Calculated properties

- rhombohedral Co3FeS8 (R-3): r2SCAN compression modulus 124 GPa
- Nb5Te4 (I4/m), (110) surface: r2SCAN H adsorption energy (r2SCAN) 0.22 eV
- Sc4C3 (I-43d), (332) surface: r2SCAN (remark: may be polar) surface energy per unit area 2.10 J m-2
- tetradymite-type Bi2Te2Se: r2SCAN+rVV10 D_calc 7.56 g/cm^3, signed distance to the hull of all other phases (positive above) -12 meV per atom, cohesive energy 2.91 eV per atom; vs experiment: density 8.08 g/cm³ (kawazulite, calculated from X-ray cell)
- monoclinic Ca2Al2Ge3 (C2/m): r2SCAN enthalpy of formation -0.52 eV per atom
- cubic HfTi2Mn (F-43m): r2SCAN D_calc 7.67 g/cm^3, signed distance to the hull of all other phases (positive above) 71 meV per atom, cohesive energy 4.75 eV per atom, total density of states (TDOS) at EF 0.72 per eV per atom
- tetragonal ScZrAu4 (P4/mmm), neutral V_{Zr} defect: r2SCAN vacancy-induced change in total magnetic moment 0.00 μB
- trigonal Ta2Te (P-3m1), NSP calculation: r2SCAN+rVV10 mean atomic volume 22.1 Å³ per atom
- Al5As3S3 (Cm): r2SCAN+rVV10 D_calc 3.10 g/cm^3, signed distance to the hull of all other phases (positive above) 42 meV per atom, cohesive energy 4.24 eV per atom
- ErPdAl (Pnma): r2SCAN (remark: 4f moments left out) net magnetic moment μ 0.00 μB/atom
- orthorhombic CeRhZn2 (100) (Cmcm): r2SCAN surface energy per unit area 1.24 J m-2
- ThFeAsN (P4/nmm): HSE06 computed minimum direct band gap 1.02 eV
- orthorhombic Cu2MgO3 (001) (Pmmn): r2SCAN (remark: on (001), next to Cu and O) Ea(H2* dissociation, r2SCAN) 1.13 eV, r2SCAN E_act for surface dissociation of H2 (gas-phase initial state) 1.019 eV, ETS for H2 dissociation in r2SCAN 1.02 eV
- La2MgAl3 (R-3m), (11-23) surface: r2SCAN+rVV10 surface energy per unit area 1.21 J m-2
- triclinic Zr7NbO16 (P1): r2SCAN mean atomic volume 11.3 Å³ per atom
- YPtBi (F-43m): HSE06 computed VBM–CBM gap 0.00 eV